Crystal  System  Method  Remark  Isotropic HFCC (29Si) of the atom with the largest spin population, charge state 0 [MHz]
a Si dangling bond (backed by three O) near the interface of SiO2 on Si(111)  4.8 Å into the amorphous SiO2 from interface 2  hybrid DFT (HSE06)  one site in one model; this method missed its lab check  -1231.7